Simulation summary

r2SCAN+rVV10 gives the band of the Ge-O stretch of OH bonded to Ge (2 modes per cell) at the reacting site after the step O-H* + HfCl4 → O-HfCl3* + HCl on Ge(100)-(2×1) with 0.5 ML OH and 0.5 ML H (one of each on every dimer, OH all on one side of the row) (1.3 nm² per periodic cell) (remark: not checked against measurements; the product may have lower forms) an infrared band strength per cell for out-of-plane polarisation of 28 km/mol.
hybrid DFT (HSE06) predicts that a substitutional Hf impurity at the Al site paired with a substitutional Hf impurity at the Al site in alpha-aluminum oxide (charge -1, spin 1/2, about Ci symmetry, nucleus: O with 2 Al at 1.74 to 1.83 Å and 2 Hf at 2.09 to 2.11 Å, 2.09 Å from the atom with the most spin, mean of 2 alike) has a ¹⁷O isotropic hyperfine coupling constant of 0.34 MHz, an A_dip(¹⁷O) (A∥ = A_iso + 2A_dip) of -3.84 MHz, a nuclear quadrupole coupling constant of ¹⁷O of -2.13 MHz, a η_EFG of 0.54, a N↑ − N↓ in the atom's Voronoi cell of 0.054 electrons and a net p-electron spin within the atom's projector augmented-wave sphere of 0.014 electrons.
DFT (r2SCAN) gives an O atom (bonded to 3 Ga; 3.62 Å from the defect) at an O vacancy holding one H (charge +1; as H on metal; the missing O was bonded to 1 In, 1 Ga and 1 Zn; nearest metals In at 1.7 Å, Zn at 2.1 Å, Ga at 2.4 Å, In at 3.2 Å and In at 3.4 Å) in amorphous In-Ga-Zn oxide (In:Ga:Zn = 2:3:1) (remark: not checked against measurements; a learned potential made the glass; includes a lasting rearrangement of the glass; without the cell's charged background, about 0.2 eV higher per unit of positive charge; with the core hole its sign may differ) an initial-state O 1s binding energy relative to the average for oxygen in the defect-free film of 0.43 eV and an initial-state O 1s core-level shift (CLS) from the same atom's binding energy in the pristine structure of -0.09 eV.
DFT (r2SCAN) gives F on O's site in amorphous In-Zn oxide (In:Zn = 1:3) (at an O site originally bonded to Zn at 1.93 Å, Zn at 1.96 Å, In at 2.17 Å, Zn at 2.19 Å) (remark: a learned potential made the glass; not checked against measurements; one site in one model) a Fermi level, counted upwards from the conduction band minimum, at which the ion takes two electrons and parts into a neutral O vacancy and a distant ion (charge +1) of 1.20 eV.